## AgNi8Sn3 [P-6m2]
PET-OMat-S (machine-learned potential) results
lowest Γ-point phonon frequency excluding acoustic modes (imaginary reported as negative): -49.87 cm⁻¹

## GaIr7 [Fm-3m]
GFN1-xTB (tight binding) results
lowest Γ-point phonon frequency excluding acoustic modes (imaginary reported as negative): 70.85 cm⁻¹

## FeNi3S4 [P-43m]
DFT (PBEsol) results
lowest Γ-point phonon frequency excluding acoustic modes (imaginary reported as negative): 119.1 cm⁻¹

## Al3Np [Pm-3m], +4.5% uniaxial strain parallel to [110]
DFT (PBEsol) results
remark: not the ground state
lowest Γ-point phonon frequency excluding acoustic modes (imaginary reported as negative): 161.8 cm⁻¹

## Pd6AuCu2Sn3 [Pmmm], -1.5% biaxial strain in the (010) plane
SevenNet-0 (machine-learned potential) results
lowest Γ-point phonon frequency excluding acoustic modes (imaginary reported as negative): 24.67 cm⁻¹

## CF4 [C2/c]
r2SCAN+D3(BJ) results
lowest Γ-point phonon frequency excluding acoustic modes (imaginary reported as negative): 34.54 cm⁻¹

## MnNi2Al3 [P4/mmm]
DFT (PBEsol) results
remark: not the ground state
lowest Γ-point phonon frequency excluding acoustic modes (imaginary reported as negative): 145.6 cm⁻¹

## AlCo2Ge [Fm-3m]
BEEF-vdW results
lowest Γ-point phonon frequency excluding acoustic modes (imaginary reported as negative): 198.2 cm⁻¹

## C6H16ClIN2Zn [C2/c], pressure: 2 GPa
SevenNet-l3i5+D3(BJ) (machine-learned potential) results
lowest Γ-point phonon frequency excluding acoustic modes (imaginary reported as negative): 24.67 cm⁻¹

## CoScZn [Imma]
SevenNet-0 (machine-learned potential) results
lowest Γ-point phonon frequency excluding acoustic modes (imaginary reported as negative): 35.82 cm⁻¹

## Au3In3Ni4 [P2/m]
DFT (PBEsol) results
lowest Γ-point phonon frequency excluding acoustic modes (imaginary reported as negative): 50.26 cm⁻¹

## Li3O4P [Pnma], ε_biax = +1% in the (010) plane
DFT (PBEsol) results
lowest Γ-point phonon frequency excluding acoustic modes (imaginary reported as negative): 88.22 cm⁻¹